Simulation summary

hexagonal CsScBr₃ (#194)
functional: PBEsol
volume: 31.6 Å^3/atom

orthorhombic W₆Mo (#69)
functional: PBE
electronic DOS in a window of about ±0.2 eV centered on the Fermi energy: 0.489 states/eV per atom

orthorhombic CoAuC₂ (#38), on the lattice of CoCuC2
functional: PBE
calculated energy band gap: 0.00 eV

SrPtSb (P-6m2)
functional: PET-OMat-S (machine-learned potential)
lowest zone-centre optic mode frequency (negative when imaginary): 42.12 1/cm

cubic Ag₂O
functional: HSE06
calculated direct gap Eg,dir: 1.120 eV
observed: band gap 1.46 eV

rhombohedral ordered AlSe₀.₅S₀.₅ (#160)
functional: PBE+D3(BJ)
unit-cell parameter a: 3.637 Å
c lattice constant: 47.96 Å
density ρ: 2.993 g cm⁻³
mean nearest-neighbor separation: 2.382 Å
shortest Al–X distance (X in the first shell): 2.337 Å
longest Al bond length in the first coordination shell: 2.570 Å

monoclinic TaOBr₃ (#12)
functional: rVV10
ΔHf: -1.75 eV per atom

Co2Pd3Si10 (I4/mmm), -0.8% biaxial strain in the (001) plane
functional: PBEsol
out-of-plane strain normal to (001): 1.208 %